Task: estimate the r2SCAN result for Ti₂CdI₄ in C2/m.
Answer: V/N 35.6 A^3/atom

Task: estimate the MACE-MPA-0 (machine-learned potential) result for stannite Cu₂CdSiTe₄ (-4.5% biaxial strain in the (100) plane).
Answer: V/N 28.0 A^3/atom

Task: estimate the PET-OMat-S (machine-learned potential) result for Pt₇Ni₅ in Pmm2 (-2% biaxial strain in the (010) plane).
Answer: V/N 13.5 A^3/atom

Task: estimate the MACE-MPA-0 (machine-learned potential) result for Nb₃CoNi₂Si₃ in P3m1.
Answer: V/N 15.2 A^3/atom